First-principles data

Ta₆NiAs₂ (P-62m) / HISS / volume 16 Å³ per atom
YFeNi₄ (F-43m) / PET-OMat-S (machine-learned potential) / lowest Γ-point phonon frequency excluding acoustic modes (imaginary reported as negative) 88.25 cm⁻¹
lithium monoboride (LiB) (P6₃/mmc) / DFT-PBEsol / lowest Γ-point phonon frequency excluding acoustic modes (imaginary reported as negative) 111.1 cm⁻¹
ZrSeTe (I2₁2₁2₁), uniaxially strained by -0.5% along [010] / hybrid DFT (HSE06) / photon energy at which the absorption coefficient reaches 10 μm⁻¹ 2.342 eV / reflectance (589 nm) 26.27 % / refractive index at 589 nm 3.097 / Im(ñ) at 589 nm 0.129 / refractive index at 193 nm 1.421 / Im(ñ) at 193 nm 1.301
BePbPSb (Cc) / DFT (r2SCAN) / formation energy 0.0 eV per atom
Zr₄SiN₅ (R-3m) / r2SCAN+rVV10 (remark: doubtful) / density of states within about 0.2 eV of the Fermi energy 0.356 states/eV per atom
CoIr2Si4 (C2/m) / DFT (r2SCAN) / volume 14 Å³ per atom
In₃Au₂P₅ (P4/mmm) / PET-OMat-S (machine-learned potential) (remark: without LO-TO splitting) / top zone-centre optical mode 449 cm⁻¹
LaCo₂B₂ (I4/mmm) / DFT (r2SCAN) / theoretical density 7.022 g/cm^3 / nearest-neighbor distance averaged over all atoms 2.194 angstrom / lattice parameter a 3.583 angstrom / lattice parameter c 10.26 angstrom / mean distance between the cobalt site and the 4 closest atoms 1.976 angstrom; vs experiment: a = 3.617 Å (298 K)
Fe₄CoRh (F-43m) / PBEsol+SOC / density of states within about 0.2 eV of the Fermi energy 1.377 states/eV per atom / maximum site-projected spin moment 2.152 μB / maximum absolute local orbital moment 0.128 μB
MnFe₈Ni₃ (Pmmm) / DFT (r2SCAN) / density of states within about 0.4 eV of the Fermi energy 0.648 states/eV per atom / electron spin polarization in an energy window around E_F -55.64 % / maximum site-projected spin moment 3.531 μB
AgCrTeF₂ (P4/mmm), spin spiral with a rotation angle of 120° / DFT-PBEsol / density of states within about 0.4 eV of the Fermi energy 0.324 states/eV per atom / maximum site-projected spin moment 3.170 μB